crystal	case	theory	remark	result
uncovered MgO(100) substrate	one impact of a neutral 25 eV Ar atom, incident along the normal, aimed at a point 0.1 Å from the highest Mg atom, on a line that passes 0.10 Å from Mg at the top and 0.09 Å from O 2.1 Å below the top, slab at 0 K	r2SCAN molecular dynamics	not checked against measurements; the total energy wasn't well conserved; one trajectory, not a mean	final translational energy E_f of scattered Ar 3.67 eV; fraction of incident energy retained by the reflected Ar 14.7 %
uncovered TiN(100) substrate	one impact of a neutral 50 eV Ar atom, incident at 75° from the normal, on a line that passes 1.63 Å from N at the top and 1.45 Å from Ti 0.2 Å below the top, slab at 0 K	r2SCAN molecular dynamics	not checked against measurements; one trajectory, not a mean	final translational energy E_f of scattered Ar 45.44 eV; fraction of incident energy retained by the reflected Ar 90.9 %; θf (scattered Ar, from normal) 76 deg; deflection angle of the reflected Ar from its incoming direction 29 deg
bare Ru(0001)	one impact of a neutral 15 eV Ar atom, incident along the normal, on a line that passes 0.77 Å from Ru at the top and 1.30 Å from Ru 2.0 Å below the top, slab at 0 K	r2SCAN molecular dynamics	one trajectory, not a mean	final translational energy E_f of scattered Ar 7.07 eV; fraction of incident energy retained by the reflected Ar 47.1 %; θf (scattered Ar, from normal) 38 deg; deflection angle of the reflected Ar from its incoming direction 142 deg
(110)-oriented Si slab with each top Si atom singly terminated by H	one impact of a neutral 25 eV Ar atom, incident along the normal, aimed at a point 0.1 Å from the highest Si atom, on a line that passes 0.91 Å from H 1.2 Å above the top and 0.10 Å from Si at the top, slab at 0 K	r2SCAN molecular dynamics	not checked against measurements; one trajectory, not a mean	final translational energy E_f of scattered Ar 0.79 eV; fraction of incident energy retained by the reflected Ar 3.2 %; θf (scattered Ar, from normal) 22 deg; deflection angle of the reflected Ar from its incoming direction 158 deg